Crystal; Space group; Method; Calculated energy band gap [eV]
Sr2CaBN3; P4/mmm; HSE; 1.74